DFT results

| Formula | Symmetry | Functional | Zn-site bond length averaged over the 6 nearest neighbours [angstrom] |
|---|---|---|---|
| ZnGaS2Cl | P2/m | DFT-PBE | 2.585 |